Ni6SbTe2 (space group I4mm), Br substituting for Te (8-fold site), 1 in 8
functional: PBEsol
energy of substitution: 1.28 eV

LaO2 (space group C2/m), (0 1 0)-oriented surface, 8.2 Å film
functional: HSE06
average distance from each atom to its closest neighbor: 2.012 angstrom
distance between the top and bottom atomic planes of the slab: 6.076 angstrom
shortest interatomic contact: 1.458 angstrom